MgBeSi2P4 (space group I-4) by DFT-PBEsol → compression modulus 86 GPa